orthorhombic ZnAgMg (Immm) was studied in DFT (r2SCAN), where its formation energy equals -0.12 eV per atom.